First-principles data

With r2SCAN ΔSCF on r2SCAN+rVV10 geometries, we obtain for a surface Hf atom (bonded to 6 O, and to Cl of the adsorbate; 1.6 Å below the adsorbate-free surface's top heavy atom; one of 2 alike) beside the adsorbed product of the step O-H* + TiCl4 → O-TiCl3* + HCl on hydroxylated monoclinic HfO2(-111), with 2.3 terminal OH and 2.3 bridging OH per nm² (coverage 0.76 per nm²) (remark: its lab check passed, but had no case like this; the product may have lower forms; less sure for a transition metal in a compound) a Hf 4f7/2 core-level shift with respect to the substrate line of 0.23 eV, a Hf 4f7/2 BE shift from the substrate line (initial-state part only) of 0.16 eV and a Hf 4f7/2 XPS shift due to final-state effects, measured from the substrate's own peak of 0.07 eV.